orthorhombic NbHfC2 [Pmmn], (010) surface, 9.1 Å film | WC | work function: 3.86 eV
WP2 [Cmc21], (010) surface, 11.1 Å film | BLYP | work function: 4.60 eV